Calculated properties

harmonic transition-state theory on RPBE//rev-vdW-DF2 predicts that the reaction Al(hfac)Cl2* → Al(hfac)Cl* + Cl* on Al/Cu-terminated θ-CuAl2(101) (hfac: hexafluoroacetylacetonate) (remark: the surface itself rearranges; an earlier saddle may be higher; the reactant is unbound in this method, so this means little) has a log₁₀ of the forward rate constant k_f (s⁻¹) at 200 °C of 10.7, a log₁₀ of the forward rate constant k_f (s⁻¹) at 300 °C of 11.0 and a log₁₀ of the forward rate constant k_f (s⁻¹) at 400 °C of 11.3.